First-principles data

Task: estimate the r²SCAN result for WMoRuRh [Pmmm] (remark: metallic, and in good metals electrons carry most of the heat).
Answer: carrier thermal conductivity at 300 K according to the Wiedemann–Franz law 73 W/(m K), bulk modulus divided by modulus of rigidity 2.13, speed of sound (longitudinal) 6.03 km/s, transverse acoustic velocity 3.24 km/s, mean acoustic wave velocity 3.61 km/s, θ_Debye 440 K and κ_ph,min 1.2 W/(m K)